According to RPA@r2SCAN, CsCl-type MgO has an E_f of -2.26 eV per atom. Experimentally, MgO (Fm-3m) has a formation enthalpy of -3.12 eV/atom (from combustion enthalpy of the element).

According to SevenNet-l3i5 (machine-learned potential), cubic MgHfCoGa (F-43m, #216) (cell parameters taken from MgHfRhGa) has a lowest zone-center optical phonon frequency (negative if imaginary) of -45.71 cm⁻¹.

At the HSE06 level, tetragonal RbAgBr2 (P4/nmm, #129) (cell parameters taken from CsAgBr2) shows a computed min. direct gap of 3.421 eV.

At the PBEsol level, PbMg5Se6 (C2/m) shows a cell volume per atom of 21.7 A^3/atom.